Simulation summary

gas-phase reaction [Pb(OtBu)2]2 → 2 Pb(OtBu)2
functional: ωB97M(2)//PBE0-D3(BJ)
remark: not checked against measurements
Δ_dissH(298 K): 179.0 kJ/mol

W substituting for Si at the (110) twin boundary in MnP-type NiSi, 1.47 solute atoms per nm²
functional: LAK + Landauer transport
remark: the same calculation in r2SCAN missed its lab check on pure metals' clean boundaries; may not be converged
RA_doped − RA_clean: 0.39 fΩ m²
areal resistance: 1.57 fΩ m²
mean electron reflectance: 48.5 %
conductance per area from the Landauer formula: 0.3083 ×10¹⁵ S/m²

bixbyite indium sesquioxide, P at the O position, spin magnetic moments of 1 and 0 μB in charge states +2 and +1, respectively
functional: DD-r²SCAN
remark: it has rearranged away from the named sites; one charge is never the lowest (negative U)
(+2/+1) thermodynamic transition level above the valence band edge: 2.05 eV
(+2/+1) thermodynamic transition level below the conduction band edge: 1.47 eV

the reaction Ti(CH3CH(CH3)O)3(NH2)* → Ti(CH3CH(CH3)O)3(NH)* + H* on N/Ti-terminated TiN(100)
functional: optB88-vdW//rev-vdW-DF2
remark: the same calculation in rev-vdW-DF2 missed its lab check
activation energy from the adsorbed reactant: 1.49 eV

monoclinic-phase (001) HfO2 on top of a-SiO2, O atom (bonded to 1 Si at 1.67 Å and 2 Hf at 2.12 to 2.32 Å; 3.0 Å from the defect's centre; 0.5 Å into the monoclinic HfO2 from the interface) at an O vacancy (charge 0; 1.8 Å into the monoclinic HfO2 from the interface) in a stack
functional: r²SCAN ΔSCF on HSE06 geometries
remark: atoms' shifts narrowly missed their lab check; one small model of the interface
O 1s CLS vs. the average BE in the defect-free m-HfO2 interior: 0.98 eV

Rh(211) with an adlayer of P atoms, surface cell area 1.07 nm²
functional: rev-vdW-DF2
average formation energy per adsorbed species at 13.1 per square nanometre, relative to PH3 and H2 in the gas phase: -1.58 eV

splitting of the SiF-Si surface dimer at its Si-Si bond by HF2⁻ dissolved in water, on a nine-atom Si(100) cage with added H termination that models silicon, 3 additional explicit water molecules, 1 M etchant, associative mechanism
functional: PBE0-D3(BJ)/SMD//B3LYP-D4
remark: this method missed its lab check
ΔGPC relative to isolated reactants (T = 25 °C): -72.1 kJ/mol

F at the (10-11)[1-210] symmetric tilt grain boundary in hcp Ru, substituting for Ru, 2.53 solute atoms per nm²
functional: LAK + Landauer transport
remark: the same calculation in r2SCAN missed its lab check on pure metals' clean boundaries
RA_doped − RA_clean: 0.366 fΩ m²
areal resistance: 0.653 fΩ m²
mean electron reflectance: 51.6 %
conductance per area from the Landauer formula: 0.7893 ×10¹⁵ S/m²

the gas-phase reaction Al(CH3CH(CH3)O)I2 → AlI2 + CH3CH(CH3)O
functional: RPBE//PBE0-D3(BJ)
remark: not checked against measurements
reaction enthalpy ΔrH at T = 298 K: 387.5 kJ/mol

bcc metallic lithium, monocrystalline with (111) top facet, current flow along [10-1], zero surface specularity
functional: r²SCAN + a Boltzmann size-effect model
thin-film resistivity at 295 K and 5 nm thickness: 23.5 μΩ cm
thin-film resistivity at 295 K and 10 nm thickness: 17.1 μΩ cm
thin-film resistivity at 295 K and 20 nm thickness: 13.5 μΩ cm

AlN (wurtzite), Mg content 25% and Ta content 12.5% of cation sites, zero stress, one Al30Mg12Ta6N48 special quasirandom structure (SQS), single-domain
functional: r2SCAN
remark: not checked against measurements
elastic stiffness coefficient c11 (Voigt notation): 307 GPa
elastic stiffness coefficient c12 (Voigt notation): 127 GPa
elastic stiffness coefficient c13 (Voigt notation): 109 GPa
elastic stiffness coefficient c33 (Voigt notation): 235 GPa
elastic stiffness coefficient c44 (Voigt notation): 95 GPa

amorphous SiO2 surface bearing 4.1 OH groups per nm², bis(acetylacetonato)dicarbonylruthenium adsorbed, cell footprint 1.45 nm², gas pressure set to 10 Pa
functional: transition-state theory on rev-vdW-DF2//r²SCAN+rVV10
remark: not checked against measurements; one patch of a glass that a learned potential made; the slab has a lower form
log10 of the equilibrium fractional coverage by the intact molecule at 250 °C, ignoring reactions: -5.6

HCl on clean α-Al2O3(1-102), adsorbed as the whole molecule, 0.82 per square nanometre
functional: ωB97M-V//r²SCAN+rVV10
remark: not checked against measurements; at best metastable, as a reacted form is lower in r2SCAN+rVV10
adsorption energy, negative when adsorption is favourable: -0.56 eV

loss of the CH3CH(CH2)CH3 ligand from Al(CH3CH(CH2)CH3)Br2* to form AlBr2* and CH3CH(CH2)CH3* on the Al-terminated (110) surface of Al3Ti
functional: optB88-vdW//rev-vdW-DF2
remark: the same calculation in rev-vdW-DF2 missed its lab check
activation energy from the adsorbed reactant: 0.47 eV
transition-state level on the energy profile, with the gas-phase reactant as zero: -1.56 eV

Al0.67Sc0.33N (wurtzite), Ca content 2.08% and Ti content 2.08% of cation sites, σ = 0, single SQS configuration, Al30Sc16TiCaN48
functional: r²SCAN+rVV10
density (ρ): 3.398 g/cm³
effective frequency of polar phonons polarized perpendicular to c: 604 cm^-1
c-axis effective polar phonon wavenumber: 483 cm^-1

gas-phase dissociative electron attachment e⁻ + TiCl(NMe2) → TiCl + NMe2⁻
functional: r²SCAN-D4//ωB97X-D3(BJ)
remark: not checked against measurements
thermodynamic threshold energy at 0 K: 3.10 eV

gas-phase reaction Hf(CH3O)3Cp + Si(NH2)4 → Hf(NHSi(NH2)3)(CH3O)3 + CpH, second reactant: a molecular model of an amino group; surface modeled: silicon nitride
functional: transition-state theory with Eckart tunneling on PBE0-D3(BJ)//ωB97X-D3(BJ)
remark: not checked against measurements; another of the model's groups binds in the highest saddle, which may lie too low
log₁₀ of the second-order rate constant (cm³ molecule⁻¹ s⁻¹) in the infinite-pressure limit at 100 °C: -22.5
log₁₀ of the second-order rate constant (cm³ molecule⁻¹ s⁻¹) in the infinite-pressure limit at 200 °C: -21.2
log₁₀ of the second-order rate constant (cm³ molecule⁻¹ s⁻¹) in the infinite-pressure limit at 300 °C: -20.3
log₁₀ of the second-order rate constant (cm³ molecule⁻¹ s⁻¹) in the infinite-pressure limit at 400 °C: -19.6

elemental silicon (Si), Ti interstitial, spin magnetic moments of 2 and 3 μB in charge states +2 and +1, respectively
functional: HISS
remark: this level is far from its measurements; such values missed their lab check
emission linewidth at 0 K for electron capture by the +2 charge state: 0.10 eV
emission FWHM at 0 K for hole capture in charge state +1: 0.10 eV

CoAl (Pm-3m), F migration by the interstitial mechanism, under 1 bar of F2, as if the solution stayed dilute and no compound formed
functional: r²SCAN+rVV10 + harmonic transition-state theory on rescaled r²SCAN geometries and vibrations
remark: not checked against measurements; run without spin, though r2SCAN would give the crystal moments
log10 permeability in atoms/(m·s) at 100 °C: -3.9
log10 permeability in atoms/(m·s) at 400 °C: 6.0
log10 permeability in atoms/(m·s) at 800 °C: 10.7

*CH3CHCHC → *CH3CCHC + *H over Ni(111)
functional: optB88-vdW//rev-vdW-DF2
remark: the same calculation in rev-vdW-DF2 missed its lab check
activation energy from the adsorbed reactant: 0.67 eV

indium gallium zinc oxide (InGaZnO4) (P2/m, #10), N at the O position next to N at the O position, ordered cation distribution, stable (not metastable) configuration for each charge state
functional: r2SCAN
remark: the supercell may bias an open shell's anisotropy; not checked against measurements
lowest eigenvalue of the elastic dipole tensor in charge state -1, with the Fermi level at the VBM (positive for lattice expansion): 1.1 eV
intermediate principal value of the elastic dipole tensor (positive = expansive) for charge state -1, Fermi level at the VBM: 3.3 eV
maximum eigenvalue of the elastic dipole tensor Pij for q = -1 and EF = E_VBM (positive = expansive): 4.9 eV

2,2,6,6-tetramethyl-3,5-heptanedione (enol) adsorbed on Mo(110), with half a layer of O in threefold hollows (2×1), adsorbed as the whole molecule, 0.55 per square nanometre
functional: rev-vdW-DF2
remark: at best metastable, as a reacted form is lower in r2SCAN+rVV10
shortest bond length between an O atom of the adsorbate and an Mo atom of the surface: 2.26 Å

clean W(110) surface, reaction HfI4 → HfI3* + I* at a full inhibitor layer of aniline (bound by aniline → C6H6N* + ½ H2; 2.0 per nm²), less one molecule per cell,, 1.48 nm² supercell
functional: optB88-vdW//r²SCAN+rVV10
remark: not checked against measurements
ΔE, separated reactants → adsorbed products: -4.18 eV

C2H2(ads) → 2 CH(ads) on Al3Ta(110) with Al termination
functional: rev-vdW-DF2
breaking C–C bond length in the transition state: 2.04 Å
imaginary frequency of the transition state (magnitude, rigid slab): 401 cm^-1
Q_ads^TS (Bader, net): -3.01 e
zero-point vibrational energy correction to the forward reaction barrier: -0.12 eV